First-principles data

* AgGaSe₂O₈ [C2/m]: r2SCAN shifted to the HSE06 gap long-wavelength index of refraction 1.81, electronic part of the relative permittivity (εel) 3.28, real part of the complex refractive index at 589 nm 1.84, optical anisotropy Δn in the long-wavelength limit 0.055, Δn(589 nm) 0.060, Abbe number Vd 37
* TiTeSe4 [C2/m]: r2SCAN+rVV10 shifted to the HSE06 gap long-wavelength index of refraction 4.53, electronic part of the relative permittivity (εel) 20.5, real part of the complex refractive index at 589 nm 2.56, optical anisotropy Δn in the long-wavelength limit 2.222, Δn(589 nm) 1.685, threshold energy for direct absorption of 1 per micrometer 0.85 eV
* MgTeO₄ [P2₁/c]: r2SCAN shifted to the HSE06 gap long-wavelength index of refraction 1.89, electronic part of the relative permittivity (εel) 3.57, real part of the complex refractive index at 589 nm 1.93, optical anisotropy Δn in the long-wavelength limit 0.068, Δn(589 nm) 0.066, Abbe number Vd 32
* GaInMn₂O₆ [R3]: r2SCAN+U shifted to the HSE06 gap long-wavelength index of refraction 2.52, electronic part of the relative permittivity (εel) 6.35, real part of the complex refractive index at 589 nm 3.67, optical anisotropy Δn in the long-wavelength limit 0.001, Δn(589 nm) 0.408, threshold energy for direct absorption of 1 per micrometer 1.85 eV